Calculated properties

YNbO$_{4}$(010) surface (P2/c, monoclinic), 16.2 Å thick by DFT-r2SCAN => VBM depth below vacuum 7.34 eV
Mg$_{2}$CdHgSe$_{4}$ (Cm, monoclinic) by sX-LDA => calculated E$_{g}$ 1.60 eV
Ga$_{6}$AlInAs$_{7}$Sb (Cm, monoclinic) by DFT-PBEsol => formation energy -0.26 eV atom⁻¹
La$_{2}$Ni$_{2}$GeAs (P$\bar{6}$m2, hexagonal), Ca substituting for La (Ca$_{La}$), site fraction 1/8 by DFT-PBEsol => mean density of states in a window of roughly ±0.4 eV centred on E$_{F}$ 0.716 states/eV per atom
GeSiO4 (Cmmm), As substituting for O (next to 2 Ge and 1 Si), 1 in 32 by mBEEF => total spin magnetic moment of the cell 1 μ_B, largest on-site spin moment 0.421 μ_B
Si2GeSn (R-3m), Co substituting for Si (next to 3 Ge and 1 Sn), 1 in 16 by r2SCAN+rVV10 => substitutional energy 1.75 eV
hexagonal GdInO$_{3}$, Zr substituting for In (Zr$_{In}$), site fraction 1/6 by DFT-PBEsol (remark: doubtful) => total spin magnetic moment of the cell 41.62 μ_B, largest on-site spin moment 6.865 μ_B
Al$_{3}$B$_{2}$P$_{5}$ (R3m, rhombohedral), Cd substituting for Al (Cd$_{Al}$) (site 2 of 3), site fraction 1/9 by DFT-PBEsol => substitutional energy 1.88 eV
Ca$_{2}$PtAu (P2$_{1}$/m, monoclinic) by r2SCAN+SOC => atomic volume 23.9 Å³/atom
MnSe (Amm2, orthorhombic) by PBEsol+U => largest on-site spin moment 4.479 μ_B
Zn$_{3}$Hg$_{5}$Se$_{4}$Te$_{4}$ (Cm, monoclinic) by DFT (LDA) (remark: doubtful: it includes the strain energy of another functional's geometry) => formation energy -0.26 eV atom⁻¹
Ca$_{3}$Au$_{2}$AgIn$_{3}$ (P31m, trigonal), neutral Au-site vacancy (V$_{Au}$), cell size N$_{atoms}$ = 27 by DFT-r2SCAN => avg. 1NN radial relaxation around the defect (+ outward, − inward) -0.003 Å, max. displacement of host atoms 0.057 Å
Nb2TiSe6 (C2/m), sheet, 1 layer by r2SCAN+D3(BJ) => formation energy -0.96 eV atom⁻¹
Al$_{4}$AsSb$_{3}$ (P3m1, trigonal), neutral Sb antisite on the As site (Sb$_{As}$), cell size N$_{atoms}$ = 72 by PBE0 => calculated max. energy gap near E$_{F}$ 1.818 eV, calculated HOMO-LUMO gap 1.818 eV
SrCaSSe (R3m), neutral S-on-Se antisite, 28-atom cell, from the pure elements by DFT-HSE06 (remark: doubtful: it includes the strain energy of another functional's geometry) => formation energy -0.17 eV
Y$_{8}$NSe$_{3}$S$_{3}$ (R$\bar{3}$m, rhombohedral), neutral S antisite on the Se site (S$_{Se}$), 30-atom host supercell, chemical potentials taken from the elemental phases by DFT-PBEsol => formation energy -0.56 eV
Ta$_{2}$MoPt (P4/mmm, tetragonal) by PBEsol+DMFT => largest paramagnetic-state d-shell local moment at long times 0.058 μ_B, largest instantaneous d-electron local moment 1.665 μ_B, quasiparticle mass enhancement factor m*/m$_{b}$ 1.011
NbRu$_{3}$Al$_{2}$ (P4/mmm, tetragonal), Zn substituting for Al (Zn$_{Al}$), site fraction 1/8 by DFT-r2SCAN => mean density of states in a window of roughly ±0.4 eV centred on E$_{F}$ 0.450 states/eV per atom
Ag$_{3}$PtAlGa (Pm, monoclinic) by DFT-HSE06 => calculated E$_{g}$ 0.00 eV
Fe$_{4}$IrAl$_{5}$(110) surface (P4/mmm, tetragonal), 8.2 Å thick by GAM => total magnetic moment per atom 0.87 Bohr magnetons per atom
Cd2Zn3Te5 (Cm), neutral Te vacancy (site 5 of 5), 30-atom cell, from the pure elements by r2SCAN+rVV10 (remark: doubtful: it includes the strain energy of another functional's geometry) => formation energy 2.91 eV
MgTa$_{4}$Rh$_{5}$(110) surface (P4/mmm, tetragonal), 8.2 Å thick by r2SCAN+SOC => mean density of states in a window of roughly ±0.2 eV centred on E$_{F}$ 0.921 states/eV per atom
Ti2Pt2Pd (P4/mbm), (100) surface, 14.6 Å film by DFT-PBEsol => surface energy 2.04 J m⁻²
rhombohedral HoOF(0001) surface, 6.3 Å thick by PBEsol+U => largest on-site spin moment 3.855 μ_B
Ta3B2 (P4/mbm), Au substituting for Ta (12-fold site), 1 in 18 by DFT-HSE06 => substitutional energy 1.93 eV
Ta$_{8}$Cr(110) surface (I4/mmm, tetragonal), 6.9 Å thick by r2SCAN+rVV10 => vacuum work function 4.98 eV
FrTl$_{3}$I$_{4}$ (Cmmm, orthorhombic), Mg substituting for Tl (Mg$_{Tl}$) (site 1 of 2), site fraction 1/12 by DFT-HSE06 (remark: doubtful: this method may have relaxed the cell to another structure than the given one) => calculated max. energy gap near E$_{F}$ 3.159 eV
Co$_{4}$AgAl$_{5}$(110) surface (P4/mmm, tetragonal), 4.0 Å thick by HISS => mean density of states in a window of roughly ±0.2 eV centred on E$_{F}$ 0.353 states/eV per atom
K$_{2}$NaYCl$_{6}$ (R$\bar{3}$, rhombohedral) by DFT-PBEsol => atomic volume 28.6 Å³/atom
Zr4NiGe (I422), (100) surface, 6.5 Å film by DFT-r2SCAN => vacuum work function 2.96 eV
HfTaNb$_{2}$S$_{8}$ (C2/m, monoclinic), 2D form, 2-layer stack by rev-vdW-DF2 => vacuum work function 5.67 eV
NbRh (P4/mmm), W substituting for Nb, 25% W by DFT-PBEsol => mean density of states in a window of roughly ±0.4 eV centred on E$_{F}$ 0.786 states/eV per atom